| Compound | System | Theory | Remark | Result |
|---|---|---|---|---|
| gas-phase reaction CH2CNCCH → CH2CN + CHC | - | CCSD(T)//PBE0-D3(BJ) | not checked against measurements | reaction enthalpy at 298 K 338.4 kJ/mol |
| aqueous conversion of [Cd(C5H7O2)(OH)(H2O)2] (distorted trigonal bipyramidal, singlet, ligand bound by 2 carbonyl O) to [Cd(C5H7O2)(OH)(H2O)] (tetrahedral, singlet, ligand bound by 2 carbonyl O) | balanced by liquid water; ligand, in any protonation state: acetylacetonate | r²SCAN-D4/SMD//B3LYP-D4 with no outer waters | not checked against measurements | standard free energy change ΔG° at 25 °C 1.8 kJ/mol |
| 4H-silicon carbide | Ga_{Si}–Oᵢ center, 4H polytype, charge 0, spin 1/2, on the quasi-cubic site of Si, about Cs symmetry, nucleus: Si with 4 C at 1.81 to 1.88 Å, 1.81 Å from the atom with the most spin, mean of 2 alike | DD-PBE0 on HSE06 geometries | - | net spin within the atom's Voronoi cell 0.009 electrons |
| Rh(hfac)(CO)₂* → Rh(hfac)(CO)* + CO* step on a rhodium(211) surface precovered with 11.2 boron atoms per nm² | 1.78 nm² cell, hfac: hexafluoroacetylacetonate | harmonic transition-state theory on r²SCAN+rVV10//rev-vdW-DF2 | the same calculation in rev-vdW-DF2 missed its lab check on clean surfaces' barriers; the slab's lower magnetic state isn't used; may be too fast, as any rise to the separated fragments isn't counted | log10 of the forward rate constant in s⁻¹ at 200 °C 11.5; log10 of the forward rate constant in s⁻¹ at 300 °C 11.8; log10 of the forward rate constant in s⁻¹ at 400 °C 12.0; log10 of the reactive sticking coefficient at 300 °C 0.0 |
| elimination of one (CH₃)₃CN ligand from surface-bound Mo((CH₃)₃CN)2(N(CH₃)₂)2, leaving Mo((CH₃)₃CN)(N(CH₃)₂)2* and (CH₃)₃CN* on Mo(321) with a 7.8 H/nm² precoverage | 1.67 nm² of surface per periodic cell | harmonic transition-state theory on optB88-vdW//rev-vdW-DF2 | the same calculation in rev-vdW-DF2 missed its lab check on clean surfaces' barriers; may be too fast, as any rise to the separated fragments isn't counted | log10 of the forward rate constant in s⁻¹ at 200 °C 11.3; log10 of the forward rate constant in s⁻¹ at 300 °C 11.6; log10 of the forward rate constant in s⁻¹ at 400 °C 11.9; log₁₀ of the reaction probability per gas-surface collision at 300 °C, without blocking by the layer 0.0 |
| hydroxyl-covered (0001) face of alpha-Al₂O₃ bearing 15.3 bridged OH groups per square nanometre | adsorbed product of the step O-AlMe(OiPr)* + H2O2 → O-Al(OMe)(OiPr)* + H2O (earlier: AlMe2(OiPr) monomer binds at O-H and loses Me as CH4), adsorption density 0.73 nm⁻² | r²SCAN on r²SCAN+rVV10 geometries | the product may have lower forms | change in vacuum level on adsorption (after minus before) 0.66 eV |
| CH3 adsorbed on Si-terminated CoSi2(111) precovered with 5.4 CH3 per nm² | 1.12 nm² of surface per periodic cell | RPBE//rev-vdW-DF2 | the same calculation in rev-vdW-DF2 missed its lab check on clean surfaces; the surface itself rearranges; the layer rearranges into a lower form than its reference | energy of adsorption (negative = exothermic) -2.12 eV; change in adsorbate binding energy from the clean surface (positive = weakened, negative = strengthened) -0.22 eV |
| hydroxylated monoclinic HfO2(-111), with 2.3 terminal OH and 2.3 bridging OH per nm² | C atom (in C4H12GaN2; bonded to 3 H and N; one of 4 alike) of the adsorbed product of the step O-H* + Ga(NMe2)3 → O-Ga(NMe2)2* + HNMe2, coverage 0.76 per nm² | PBEsol ΔSCF on r²SCAN+rVV10 geometries | its lab check passed, but had no case like this; the product may have lower forms | EB(C 1s) (adsorbate-free surface E_vac = 0, calibrated to one experimental line) 290.44 eV |